Simulation summary

Al(EtCp)Cl adsorbed on Al/Ni-terminated NiAl(110) / rev-vdW-DF2 / shortest interfacial Al–Ni bond, adsorbate Al to surface Ni: 2.44 Å / minimum Al-Al bond length between adsorbate and surface: 2.83 Å / shortest interfacial Cl–Al bond, adsorbate Cl to surface Al: 2.51 Å / maximum C–C bond distance in the adsorbate: 1.53 Å / maximum Al-C bond length within the adsorbate: 2.17 Å / adsorbate Al–Cl bond length: 2.31 Å
AlH3 adsorbed on Ni(111) / rev-vdW-DF2 / shortest interfacial Al–Ni bond, adsorbate Al to surface Ni: 2.32 Å / shortest interfacial H–Ni bond, adsorbate H to surface Ni: 1.60 Å / adsorbate Al–H bond length: 1.77 Å
AlMe3 adsorbed on bare NiSi(010), in the setting Pnma, whose b is the shortest axis, coverage 0.89 per nm², intact / vdW-DF2 (remark: the slab relaxes otherwise than in r2SCAN+rVV10; the thin slab distorts; the surface is metastable, as it has a lower form; at best metastable, as a reacted form is lower in r2SCAN+rVV10) / closest bonding distance of adsorbate Al to surface Ni: 2.49 Å